DFT results

Formula & Symmetry & System & Functional & Ionisation energy [eV] \\
\hline
Sr$_{2}$B$_{2}$O$_{5}$(001) & P2$_{1}$/c & - & r2SCAN & 5.36 \\
1T-HfS$_{2}$(0001) & - & - & r2SCAN+rVV10 & 6.68 \\
Ta$_{2}$As$_{4}$O$_{15}$(100) & P2$_{1}$ & - & r2SCAN & 8.54 \\
Zn5Se4S & I-4 & (120) surface & r2SCAN+rVV10 & 6.02 \\
ZnInGaO$_{4}$(110) & Cmcm & - & r2SCAN & 6.62 \\
Ag$_{3}$InF$_{6}$(001) & P2$_{1}$/c & - & r2SCAN & 6.46 \\
GeSiSe$_{4}$(100) & I$\bar{4}$ & - & r2SCAN & 5.89 \\
Zn$_{2}$Ga$_{2}$O$_{5}$(11$\bar{2}$0) & R3m & - & r2SCAN & 6.34 \\